Al2O3 (aluminum(III) oxide) (R-3c, rhombohedral), (01-12) cleavage through a layer of substitutional Si on Al sites, corundum-type structure, 2.05 Si per nm² or 1 per 2 primitive cells of the plane, neutral cell, cut between atomic planes 1.35 Å apart, with O outermost on both sides by DFT (r2SCAN) -> tensile stress across the cleavage plane when rigidly opened by 0.25 Å 37.7 GPa, tensile stress across the cleavage plane when rigidly opened by 0.38 Å 40.7 GPa, tensile stress across the cleavage plane when rigidly opened by 0.45 Å 40.2 GPa, tensile stress across the cleavage plane when rigidly opened by 0.65 Å 34.8 GPa, tensile stress across the cleavage plane when rigidly opened by 0.9 Å 25.8 GPa, tensile stress across the cleavage plane when rigidly opened by 1.4 Å 12.2 GPa